Computed values

* Nb5Mo4 (space group #164), (0001) slab, 8.3 Å thick film: r²SCAN+SOC (remark: doubtful: it includes the strain energy of another functional's geometry) surface energy 2.71 J/m²
* LaIr4Ge6 (space group #121), (001) slab, 4.5 Å thick film: DFT (LDA) (remark: doubtful: it includes the strain energy of another functional's geometry) surface energy 1.47 J/m²
* TiTaO4 (space group #13), (001) slab, 10.0 Å thick film: PBEsol+U (remark: doubtful: it includes the strain energy of another functional's geometry) surface energy 1.04 J/m²
* ZrAgZn2 (space group Fm-3m), (110) surface, 9.0 Å film: DFT-HSE06 (remark: doubtful: it includes the strain energy of another functional's geometry) surface energy 1.32 J/m²
* Hf2ZrCN2 (space group Immm), (100) surface, 9.7 Å film: DFT-PBEsol surface energy 3.28 J/m²
* double perovskite Sr2CuWO6, (100) slab, 5.4 Å thick film: DFT-r2SCAN surface energy 0.90 J/m²
* Ca6Pt5Ag (space group #65), (010) slab, 22.0 Å thick film: DFT-PBEsol surface energy 0.84 J/m²
* Zn2TaN3 (space group #36), (100) slab, 14.6 Å thick film: DFT-HSE06 surface energy 1.00 J/m²
* KRhF6 (space group #148), (11-20) slab, 7.5 Å thick film: HSE12s (remark: doubtful: it includes the strain energy of another functional's geometry) surface energy 0.04 J/m²
* Zr4PdAu (space group #123), (110) slab, 4.7 Å thick film: r²SCAN+D3(BJ)-ATM (remark: doubtful: it includes the strain energy of another functional's geometry) surface energy 1.94 J/m²
* Mg2Zn3Al2 (space group #12), (100) slab, 9.1 Å thick film: HSE12 (remark: doubtful: it includes the strain energy of another functional's geometry) surface energy 0.76 J/m²
* TiCoAs (space group #62), (010) slab, 5.5 Å thick film: DFT-r2SCAN surface energy 2.28 J/m²
* Ti3VCN3 (space group #160), (11-20) slab, 7.4 Å thick film: DFT-HSE06 (remark: doubtful: it includes the strain energy of another functional's geometry) surface energy 2.90 J/m²
* YInSe2 (space group R3m), (11-20) surface, 4.0 Å film: DFT-r2SCAN surface energy 0.47 J/m²
* CoPtSi (space group #216), (110) slab, 5.8 Å thick film: DFT-PBEsol surface energy 2.13 J/m²
* Hf2TiN2 (space group #12), (001) slab, 16.9 Å thick film: DFT-r2SCAN surface energy 2.46 J/m²
* CdCo2F6 (space group P-31m), (10-10) surface, 17.9 Å film: DFT-HSE06 (remark: doubtful: the cells may be in different spin or electronic states, so their differences needn't come from the stated change) surface energy 0.72 J/m²
* In2BiTe (space group #63), (001) slab, 6.1 Å thick film: WC (remark: doubtful: it includes the strain energy of another functional's geometry) surface energy 0.24 J/m²
* USiS (space group #129), (100) slab, 5.6 Å thick film: DFT (LDA) (remark: doubtful: it includes the strain energy of another functional's geometry) surface energy 1.89 J/m²
* LaCrAs2 (space group #166), (11-20) slab, 4.0 Å thick film: r²SCAN+rVV10 surface energy 1.13 J/m²
* ordered Ga0.4Al0.6As0.6Sb0.4 (space group #44), (100) slab, 6.2 Å thick film: r²SCAN+SOC (remark: doubtful: it includes the strain energy of another functional's geometry) surface energy 0.74 J/m²
* NiAu6Cu5 (space group #71), (001) slab, 6.0 Å thick film: PET-OMat-S (machine-learned potential) surface energy 1.13 J/m²
* PbHfO3 (space group R-3), (11-20) surface, 5.6 Å film: rev-vdW-DF2 (remark: doubtful: it includes the strain energy of another functional's geometry) surface energy 1.01 J/m²
* Bi3AsS3 (space group #11), (010) slab, 4.1 Å thick film: DFT-r2SCAN surface energy 0.23 J/m²